rev-vdW-DF2//r²SCAN+rVV10 predicts that the removal of one surface atom as SiF4(g) on 4H-SiC(0001) with one H per top Si atom, after an uptake of 6.1 HF nm⁻² (periodic surface cell, 0.98 nm² in area) (remark: not checked against measurements; a rebuilt layer, which a real surface needn't reach; an upper bound; on the hexagonally stacked one of this polytype's two terraces) has a ΔE_rem (minimum over sites found, any ligands supplied by the surface) of 2.79 eV.
DFT-r2SCAN predicts that a-In-Nb-O (In:Nb = 5:1) containing an H_i defect (charge -1 (hydroxyl), O–In bond lengths 2.18, 2.25 and 2.46 Å, H to next O 1.79 Å) (remark: a learned potential made the glass; this method's wavenumbers just missed their lab check) has an O-H stretching vibration wavenumber without anharmonic correction of 3425 cm^-1, a R_O-H of 0.981 Å and a Bader charge of the hydrogen atom of 0.59 e.
DD-RSH-CAM predicts that Cr on Mg's site in Mg3CdTe4 (space group P-43m) (an ordered alloy) (remark: spin-orbit coupling matters here, and is left out; less sure for a partly filled d or f shell; this method missed its lab check) has a trap level E_t − E_v (1-/0) of 2.55 eV and a trap depth E_c − E_t (1-/0) of 0.81 eV.
r²SCAN molecular dynamics gives the recoil ejection of S from the surface of GaAs(100)-(2×2), ending in As-S pairs (S given 7.263 eV along the outward surface normal, 2 S-Ga and 1 S-As bonds to the rest of the surface, Δz = 0.35 Å below the highest atom, 1.28 nm² cell, 0 K, single run) a spin moment inside the atomic spheres of the sulfur at 8.2 fs of 0.00 μB, a spin moment inside the atomic spheres of the sulfur at 17.11 fs of 0.00 μB, a spin moment inside the atomic spheres of the sulfur at 25.59 fs of 0.00 μB, a spin moment inside the atomic spheres of the sulfur at 37.97 fs of 0.06 μB, a spin moment inside the atomic spheres of the sulfur at 53.56 fs of 0.87 μB and a spin moment inside the atomic spheres of the sulfur at 71.24 fs of 0.96 μB.
vdW-DF2 predicts that MeOH adsorbed on bare ZrN(100) (coverage 0.73 per nm², intact) (remark: the same calculation in r2SCAN+rVV10 missed its lab check; the program warned about an electronic state) has an adsorption energy, negative when adsorption is favourable of -0.82 eV.
DD-RSH-CAM gives a platinum-for-molybdenum substitution (Pt(Mo)) in 2H-MoTe2 (remark: spin-orbit coupling matters here, and is left out; less sure for a partly filled d or f shell) a trap level E_t − E_v (0/1+) of 0.15 eV, a trap depth E_c − E_t (0/1+) of 0.99 eV, a trap level E_t − E_v (1-/0) of 0.75 eV and a trap depth E_c − E_t (1-/0) of 0.39 eV.
DLPNO-CCSD(T)/CBS//B3LYP-D4 plus ωB97M-V/SMD solvation predicts that the aqueous cleavage of the Si-C bond of Si(OH)3-CH3 (a cluster model of a low-k organosilicate) by HF2⁻ (2 further explicit waters, etchant at 1 mol/L, associative path) (remark: this method missed its lab check; the change with temperature is unreliable) has a per-bond log10 TST rate (rate in s⁻¹) for 1 M etchant at T = 80 °C of -11.4.
r²SCAN+rVV10 gives polar orthorhombic (Pca21) Hf0.5Zr0.5O2 with Sc on 9.38% of the cation sites and V on 9.38% of the cation sites (no applied stress, one SQS realization with cell contents Hf13Zr13Sc3V3O64) an effective coordination number of V of 4.4, an average bond length of V of 1.813 Å, an effective coordination number of O of 3.1 and an average bond length of O of 2.079 Å.
r²SCAN on HSE06 geometries predicts that the zinc–zirconium complex (Zn(In)–Zr(In)) in cubic In2O3 (charge +1, spin 1/2, on the In site with 6 O at a mean 2.19 Å and the In site with 6 O at a mean 2.19 Å, about C1 symmetry, nucleus: Zn with 5 O at 2.05 to 2.18 Å, part of the defect, 2.67 Å from the atom with the most spin) has a ⁶⁷Zn quadrupolar coupling constant C_Q of -16.3 MHz and an atomic spin population (Voronoi partitioning) of 0.007 electrons.
transition-state theory on RPBE//r²SCAN+rVV10 predicts that the reaction Ga(CH3)3(g) + H* → Ga(CH3)2* + CH4(g) (exchange with a surface group; the molecule's C atom bonds to the surface group's H atom, and the rest of the molecule stays on the surface) at a surface N atom on hydrogen-covered InN(000-1) (θ_H = 0.75 ML, cell area 1.30 nm²) (remark: not checked against measurements) has a log10 of the number of barrier crossings per second per free site from the gas at 1 Torr, 400 °C of -7.2, a log10 of the number of barrier crossings per second per free site from the gas at 1 Torr, 550 °C of -5.8, a log10 of the number of barrier crossings per second per free site from the gas at 1 Torr, 700 °C of -4.9, a log10 of the rate constant in s⁻¹ from the adsorbed state at 400 °C of 3.7, a log10 of the rate constant in s⁻¹ from the adsorbed state at 550 °C of 5.5 and a log10 of the rate constant in s⁻¹ from the adsorbed state at 700 °C of 6.8.
r²SCAN on HSE06 geometries gives the nitrogen–tin complex (N(O)–Sn(Hf)) in monoclinic HfO2 (charge 0, spin 1/2, on the O site with 3 Hf at a mean 2.08 Å, about C1 symmetry, nucleus: N with 1 Sn at 2.06 Å and 2 Hf at 2.16 to 2.19 Å, part of the defect and with the most spin) (remark: this charge is never the stable one; in a test radical the isotropic part was over 25% off the all-electron value) a ¹⁴N isotropic hyperfine coupling constant of 47.8 MHz and a ¹⁴N anisotropic hyperfine constant b (A∥ = a + 2b) of 38.4 MHz.
DFT-r2SCAN predicts that an O vacancy near the interface of amorphous Al2O3 on ZnO(11-20) (5.3 Å into the amorphous Al2O3 from interface 1, at a site bonded to 3 Al, Fermi level at the VBM of ZnO, against O2 molecules) (remark: one site in one model; includes a wider rearrangement of the stack; not converged with the cell's size; a lower structure may be missing; not checked against measurements) has an E_form(q = +2) of 1.12 eV.